{"formula": "LaCuSb (lanthanum copper antimonide)", "sg": "P63/mmc", "case": "lattice fixed to that of LaAuSb", "xc": "r²SCAN", "mean distance to the nearest neighbour [Å]": 2.918, "mean distance from the Cu site to its 7 nearest neighbours [Å]": 2.903}
{"formula": "Ti4GeN2", "sg": "Cmcm", "case": "under uniaxial strain of +3% in the [100] direction, other dimensions fixed", "xc": "r²SCAN", "mean distance to the nearest neighbour [Å]": 2.161, "shortest distance from Ti to its first shell of neighbours [Å]": 2.066, "longest distance from Ti to its first shell of neighbours [Å]": 2.240}
{"formula": "Pt3Ni intermetallic", "sg": "P4/mmm", "case": "under uniaxial strain of +1.6% in the [001] direction, other dimensions fixed", "xc": "GGA-PBEsol", "mean distance to the nearest neighbour [Å]": 2.637, "shortest distance from Pt to its first shell of neighbours [Å]": 2.607, "longest distance from Pt to its first shell of neighbours [Å]": 2.820}
{"formula": "CsAcSe2", "sg": "P63/mmc", "case": "on the lattice of CsAcTe2", "xc": "HSE06", "mean distance to the nearest neighbour [Å]": 3.441, "mean distance from the Se site to its 3 nearest neighbours [Å]": 3.244}
{"formula": "Sc2BiSbSe6", "sg": "Cm", "case": "+3% shear strain between [001] and [010]", "xc": "HSE06+D3", "mean distance to the nearest neighbour [Å]": 2.694, "shortest distance from Sc to its first shell of neighbours [Å]": 2.619, "longest distance from Sc to its first shell of neighbours [Å]": 2.866}
{"formula": "LaIr2Zn2 intermetallic", "sg": "I4/mmm", "case": "[100], [001] shear strain component = +1.8%", "xc": "r²SCAN", "mean distance to the nearest neighbour [Å]": 2.609, "shortest distance from Ir to its first shell of neighbours [Å]": 2.484, "longest distance from Ir to its first shell of neighbours [Å]": 2.494}
{"formula": "In5AgSeS7", "sg": "R3m", "case": "on the lattice of Sc5AgSeS7", "xc": "HSE06", "mean distance to the nearest neighbour [Å]": 2.508, "mean distance from the In site to its first shell of neighbours [Å]": 2.602}
{"formula": "Ga5AlP2Sb4", "sg": "C2", "case": "-2.4% biaxial strain in the (001) plane, other dimensions held", "xc": "r²SCAN", "mean distance to the nearest neighbour [Å]": 2.434, "shortest distance from P to its first shell of neighbours [Å]": 2.352, "longest distance from P to its first shell of neighbours [Å]": 2.369}